According to LAK, monoclinic BaCs2I4 (C2/m) has an electron effective mass m* of 0.64 m0.
According to HLE17, monoclinic F5GaGe (C2/c) has an electron effective mass m* of 1.07 m0.
According to TPSS, Bi7SbS12 (Pm) has an electron effective mass m* of 0.39 m0.
At the r2SCAN+D3(BJ) level, monoclinic AgC8CuN6 (Cm) (remark: doubtful: it relaxed to a cell whose proportions differ from the given one's by over 8%) shows an electron effective mass m* of 3.97 m0.
According to LDA, orthorhombic Ba2O5RbTa (Immm) (remark: doubtful) has an electron effective mass m* of 1.14 m0.
According to HSE12, a sheet of HfS2 (R-3m) (4 layers) has an electron effective mass m* of 0.42 m0.
At the vdW-DF-cx level, triclinic Bi3P4S4Sb (P1) shows an electron effective mass m* of 0.24 m0.
According to HSE06+D3, a sheet of monoclinic As2S2Se (P21/c) (layer count 2) has an electron effective mass m* of 0.96 m0.
At the PBEsol level, Cs2Ga2As2O (C2/m) shows an electron effective mass m* of 0.27 m0.
According to r2SCAN+rVV10, a sheet of In3GaSe4 (Cm) (2 layers) has an electron effective mass m* of 0.17 m0.
According to r2SCAN, tetragonal H4PdRb2 (I4/mmm) has an electron effective mass m* of 0.80 m0.
At the HSE06+D3 level, a sheet of Mg2SeI2 (R-3m) (3 layers) shows an electron effective mass m* of 0.30 m0.
At the r2SCAN+D3(BJ) level, Hf3Zr2S4Se6 (Cm) (remark: doubtful) shows an electron effective mass m* of 0.55 m0.
According to MGGAC, triclinic Be4BiP6SbSn4 (P1) has an electron effective mass m* of 0.47 m0.
According to HISS+SOC, monoclinic AlInS3 (C2/m) has an electron effective mass m* of 0.32 m0.
According to HSE06, Be2HgZnS4 (Cm) has an electron effective mass m* of 0.24 m0.
At the BEEF-vdW level, monoclinic As4Br4SSe3 (Cm) (remark: doubtful) shows an electron effective mass m* of 0.33 m0.
According to r2SCAN, monoclinic AlInPSb (Cm) has an electron effective mass m* of 0.25 m0.
At the mBEEF level, orthorhombic F18Ge2SnSr3 (Immm) shows an electron effective mass m* of 0.73 m0.
At the rev-vdW-DF2 level, monoclinic Cl2O2Pb2Zn (C2/m) shows an electron effective mass m* of 0.47 m0.
According to revTPSS, Ba3Be3As2PH3 (R3) has an electron effective mass m* of 0.92 m0.
According to r2SCAN+D3(BJ)-ATM, a sheet of orthorhombic indium sulfide (Cmc21) (1-layer-thick film) has an electron effective mass m* of 0.32 m0.
According to PBEsol+D3(BJ), tetragonal Al2As2Ga3Sb3 (I-4m2) (remark: doubtful: the gap is so narrow that the bands may be inverted) has an electron effective mass m* of 0.03 m0.
At the r2SCAN level, CsCrVCl6 (P312) (remark: doubtful) shows an electron effective mass m* of 6.46 m0.
At the PBEsol+D3 level, NaLiInGaS4 (I-4) shows an electron effective mass m* of 0.31 m0.
At the r2SCAN level, Cs2Pt3Te4 (Fmmm) shows an electron effective mass m* of 0.63 m0.
At the HISS level, Pb4CdTe5 (C2/m) (remark: doubtful) shows an electron effective mass m* of 0.14 m0.
According to optB86b-vdW, rhombohedral AuH2Li (R-3m) has an electron effective mass m* of 0.10 m0.
At the vdW-DF-cx level, a sheet of Ga2SeS shows an electron effective mass m* of 0.20 m0.
At the r2SCAN level, monoclinic BiO2SbSr2Te3 (Cm) (remark: doubtful) shows an electron effective mass m* of 0.32 m0.
According to r2SCAN, orthorhombic BaSn2Sr5Te8 (Amm2) has an electron effective mass m* of 0.48 m0.
According to LDA, monoclinic GeI4Pb (C2/m) has an electron effective mass m* of 0.29 m0.